* calcium ferrite-type SrIn2O4, -3% biaxial strain in the (010) plane: PET-MAD-S 1.6+D3(BJ) (machine-learned potential) energy relative to the unstrained cell 19.78 meV/atom, mean in-plane stress, positive in tension -8.065 GPa
* Mg2Co3Ga intermetallic in R-3m, #166, -2% biaxial strain in the (0001) plane: SevenNet-l3i5 (machine-learned potential) energy relative to the unstrained cell 6.636 meV/atom, mean in-plane stress, positive in tension -3.971 GPa